First-principles data

Q: What does DFT-PBEsol give for Ta2Ru (space group P4/mmm, tetragonal)?
A: The electronic density of states near the Fermi level (within about 0.2 eV) is 0.826 states/eV per atom, the direction-averaged Drude plasma frequency is 4.040 eV, the bare in-plane plasma frequency ω_p,ab is 4.419 eV, the bare c-axis plasma frequency ω_p,c is 3.150 eV, the mean ρ_0 × λ over crystal directions is 12.15 10⁻¹⁶ Ω m² and the basal-plane ρλ is 10.09 10⁻¹⁶ Ω m².

Task: estimate the SOGGA result for GdCoSi (space group P4/nmm).
Answer: electronic density of states near the Fermi level (within about 0.2 eV) 0.743 states/eV per atom, spin polarisation near the Fermi level 35.48 % and max. atomic spin moment m_s 6.875 μB

Task: estimate the AM05 result for Ca2Pt2Sn (space group Immm, orthorhombic).
Answer: electronic density of states near the Fermi level (within about 0.2 eV) 0.515 states/eV per atom

Q: What does BLYP give for AgSbSn2 (space group P4/mmm, tetragonal)?
A: The electronic density of states near the Fermi level (within about 0.2 eV) is 0.637 states/eV per atom and the Fermi velocity averaged over the Fermi surface is 8.009 10⁵ m/s.

Task: estimate the PBEsol+D3(BJ) result for Al4Pb (space group I4/m, tetragonal).
Answer: electronic density of states near the Fermi level (within about 0.2 eV) 0.442 states/eV per atom

Q: What does DFT-r2SCAN give for ZrCr2SiC4 (space group P3m1, trigonal) (on the lattice of TiCr2SiC4) (remark: doubtful: the average over energy may be far from the value at the Fermi level itself, and can even change the other way)?
A: The electronic density of states near the Fermi level (within about 0.2 eV) is 0.389 states/eV per atom.

Task: estimate the rev-vdW-DF2 result for Pt3S2Se2Te2 (space group P3m1).
Answer: electronic density of states near the Fermi level (within about 0.2 eV) 0.392 states/eV per atom

Task: estimate the r²SCAN+rVV10 result for TaRhNi4 (space group F-43m, cubic) (-1.5% biaxial strain in the (001) plane).
Answer: electronic density of states near the Fermi level (within about 0.2 eV) 0.995 states/eV per atom, strain energy 7.884 meV/atom and mean in-plane normal stress in the tension-positive convention -7.385 GPa